Simulation summary

formula, space group, method, remark, ratio of bulk modulus to shear modulus, longitudinal sound velocity [km/s], S-wave velocity VS [km/s], Debye-averaged speed of sound [km/s], Debye temperature θD [K], theoretical minimum κL [W/m-K]
La5Pd, "Cmmm, orthorhombic", r²SCAN, "metallic, and in good metals electrons carry most of the heat", 2.04, 2.70, 1.47, 1.64, 152, 0.30
Ga10Nd3Ni, "Pmmm, orthorhombic", r²SCAN, "metallic, and in good metals electrons carry most of the heat", 1.46, 4.76, 2.85, 3.15, 349, 0.80
C28H22N2O18Sm2, "P-1, triclinic", r2SCAN+rVV10, -, 2.17, 4.69, 2.51, 2.80, 392, 1.2
K3Lu(PO4)2, P21/m, r²SCAN, -, 1.61, 5.16, 3.01, 3.34, 416, 1.1
C12H10Br2FeN2O6, P21/c, r2SCAN+rVV10, -, 2.11, 4.25, 2.29, 2.55, 347, 1.0
AlCa2Pt2Sn3, "Cm, monoclinic", r²SCAN, "metallic, and in good metals electrons carry most of the heat", 1.80, 3.92, 2.21, 2.46, 262, 0.59
RbLi2F3, I4/mmm, r²SCAN, -, 2.23, 4.84, 2.56, 2.86, 371, 1.0
Ca2InPd4Sn3, "P-4m2, tetragonal", r²SCAN, "metallic, and in good metals electrons carry most of the heat", 5.30, 3.80, 1.47, 1.67, 177, 0.48
C6H22Cl4N2Sn, "P-1, triclinic", r2SCAN+rVV10, -, 2.08, 3.66, 1.98, 2.21, 303, 0.90
BaSc2Sb2, I4/mmm, r2SCAN+rVV10, "metallic, and in good metals electrons carry most of the heat", 1.97, 3.68, 2.02, 2.26, 214, 0.44
C6H10N8O12Sr, "C2/c, monoclinic", r2SCAN+rVV10, -, 2.65, 4.54, 2.28, 2.55, 356, 1.1
F2O6PtS2, "P-3, trigonal", r2SCAN+rVV10, -, 1.89, 3.07, 1.71, 1.90, 237, 0.63
CoRhScSn, "F-43m, cubic", r²SCAN, "metallic, and in good metals electrons carry most of the heat", 2.00, 5.38, 2.95, 3.29, 389, 0.99
MgRu4Sn3, I4/mmm, r²SCAN, "metallic, and in good metals electrons carry most of the heat", 1.81, 5.59, 3.15, 3.50, 415, 1.0
YAlCO, P63mc, r²SCAN, -, 1.51, 8.29, 4.92, 5.44, 683, 1.8
Bi3GeIn12, "P4/mmm, tetragonal", r²SCAN, "metallic, and in good metals electrons carry most of the heat", 8.05, 2.50, 0.82, 0.93, 92, 0.25
matlockite-type BaClF, P4/nmm, r²SCAN, -, 2.25, 4.05, 2.14, 2.39, 249, 0.57
Al5FeRh4, "P4/mmm, tetragonal", r²SCAN, "metallic, and in good metals electrons carry most of the heat", 1.54, 6.76, 3.99, 4.42, 561, 1.5
Ag3BiTe3, "R-3, rhombohedral", r2SCAN+rVV10, -, 2.58, 2.74, 1.39, 1.55, 153, 0.33
Cl6Eu4O, "P6_3mc, hexagonal", r2SCAN+rVV10, -, 2.64, 3.55, 1.78, 2.00, 205, 0.47
YCoSn3, I4mm, r²SCAN, "metallic, and in good metals electrons carry most of the heat", 4.56, 3.68, 1.51, 1.71, 180, 0.46
Ag2HgSiTe2Se2, Fmm2, r2SCAN+rVV10, -, 3.83, 3.25, 1.43, 1.62, 158, 0.37
AgAl4Y2Zn3, "P-4m2, tetragonal", r²SCAN, "metallic, and in good metals electrons carry most of the heat", 1.89, 5.30, 2.95, 3.28, 369, 0.89
V2O3F3, P1, r2SCAN+U, -, 0.69, 5.00, 3.52, 3.82, 490, 1.2